Computed values

When arsenic on the nitrogen sublattice at a threading mixed dislocation with b = 1/3⟨11-23⟩ in GaN [P6<sub>3</sub>mc] (1/3⟨11-23⟩ dislocation on (1-100), line parallel to [0001], energetically preferred core among those found, defect–defect distance along the line 10.4 Å) is calculated with r2SCAN (remark: this method missed its lab check in Si; the core shifts or is rebuilt, so it depends on the defects' spacing; may not be converged with the cell's size; the clean core glided as it trapped holes), the binding energy to the dislocation (positive = attractive) at a Fermi level 0.5 eV above the VBM is 4.50 eV and the binding energy to the dislocation (positive = attractive) at a Fermi level 1.99 eV above the VBM is 3.90 eV.
We ran r2SCAN on PBEsol geometries on Pt replacing Ru at the 1/3⟨11-20⟩(0001) edge dislocation in Ru [P6<sub>3</sub>/mmc] (dislocation with 1/3⟨11-20⟩ Burgers vector on the (0001) slip plane, line parallel to ⟨1-100⟩, supercell length 9.3 Å per defect along the line) (remark: this method missed its lab check in other metals) and found that its binding energy to the dislocation (positive = attractive) is 0.73 eV.
We ran r2SCAN on PBEsol geometries on zinc replacing rhodium at the 60-degree (1/2)⟨110⟩ dislocation in Rh [Fm-3m] (b = 1/2⟨110⟩, ξ ∥ ⟨110⟩, (111) glide plane, defect repeated periodically every 8.0 Å along the line) (remark: this method missed its lab check in other metals) and found that its binding energy to the dislocation (positive = attractive) is 0.28 eV.
When interstitial C at the perfect screw dislocation in Si [Fd-3m] (Burgers vector 1/2⟨110⟩, line along ⟨110⟩, core structure: glide set, reconstructed with a double period, one defect per 15.4 Å of line) is calculated with r2SCAN (remark: this method missed its lab check), the defect–dislocation binding energy for q = 0, positive for attraction is 2.17 eV.
We ran HSE06 on r2SCAN geometries on P on Si's site at the Si core of the basal 90° Shockley partial in SiC [P63mc] (4H polytype, Burgers vector 1/3⟨1-100⟩, line along ⟨11-20⟩, glide plane (0001), core structure: glide set, with the double-period reconstruction, one defect per 12.3 Å of line) (remark: the same calculation in r2SCAN missed its lab check in Si) and found that its defect–dislocation binding energy for q = +1, positive for attraction is 0.70 eV.
We ran RPBE on PBEsol geometries on substitutional Y on the Al site at the 1/2⟨110⟩ edge dislocation in Al [Fm-3m] (b = 1/2⟨110⟩, ξ ∥ ⟨112⟩, (111) glide plane, defect repeated periodically every 9.8 Å along the line) (remark: the same calculation in r2SCAN missed its lab check) and found that its binding energy to the dislocation (positive = attractive) is 0.90 eV.
We ran r2SCAN on PBEsol geometries on Ge on Ir's site at the 1/2⟨110⟩ 60° dislocation in Ir [Fm-3m] (Burgers vector 1/2⟨110⟩, line along ⟨110⟩, glide plane (111), one defect per 8.1 Å of line) (remark: this method missed its lab check in other metals) and found that its binding energy to the dislocation (positive = attractive) is 0.72 eV.
We ran HSE06 on r2SCAN geometries on the As vacancy at the As-core 30° Shockley partial in GaAs [F-43m] (Burgers vector 1/6⟨112⟩, line along ⟨110⟩, glide plane (111), core structure: glide set, with its core atoms paired along the line, one defect per 16.0 Å of line) (remark: the same calculation in r2SCAN missed its lab check in Si; includes the potential of a charged line, which depends on the cell) and found that its defect–dislocation interaction energy at E<sub>F</sub> = E<sub>g</sub>/2 above the VBM, attraction counted as positive, charge -1 at the core and +1 in bulk is 1.75 eV, its defect–dislocation binding energy for q = +1, positive for attraction is 1.14 eV and its defect–dislocation binding energy for q = -1, positive for attraction is 1.98 eV.
We ran HSE06 on r2SCAN geometries on silicon replacing germanium at the Shockley partial of 90° character in Ge [Fd-3m] (Burgers vector 1/6⟨112⟩, line along ⟨110⟩, glide plane (111), core structure: glide set, with the double-period reconstruction, one defect per 16.1 Å of line) (remark: the same calculation in r2SCAN missed its lab check in Si; an electronic state is unsure) and found that its defect–dislocation binding energy for q = 0, positive for attraction is 0.08 eV.
We ran r2SCAN on PBEsol geometries on substitutional Mn on the Nb site at the 1/2⟨111⟩ edge dislocation in Nb [Im-3m] (b = 1/2⟨111⟩, ξ ∥ ⟨112⟩, (110) glide plane, defect repeated periodically every 8.0 Å along the line) (remark: this method missed its lab check in other metals) and found that its binding energy to the dislocation (positive = attractive) is 0.54 eV.
When ruthenium replacing copper at the 60-degree (1/2)⟨110⟩ dislocation in Cu [Fm-3m] (b = 1/2⟨110⟩, ξ ∥ ⟨110⟩, (111) glide plane, defect repeated periodically every 7.6 Å along the line) is calculated with RPBE on PBEsol geometries (remark: the same calculation in r2SCAN missed its lab check), the binding energy to the dislocation (positive = attractive) is 0.03 eV.
We ran r2SCAN on RPBE geometries on Mn replacing Co at the 1/3⟨11-20⟩(0001) edge dislocation in Co [P6<sub>3</sub>/mmc] (dislocation with 1/3⟨11-20⟩ Burgers vector on the (0001) slip plane, line parallel to ⟨1-100⟩, supercell length 8.7 Å per defect along the line) (remark: this method missed its lab check in other metals; the guest's moment changes sign between sites or methods; this method wrongly puts fcc cobalt below hcp) and found that its binding energy to the dislocation (positive = attractive) is 0.39 eV.